Simulation summary

crystal  theory  remark  energy change upon incorporation by exchange with a surface atom [eV]
single Ir adatom on 3% biaxially tensile-strained Cu(100)  r2SCAN+rVV10  -  -1.045
Mo adatom (single) on Mo(110), top layer Mo_3Si in composition  r2SCAN+rVV10  the added element's arrangement is assumed  -1.000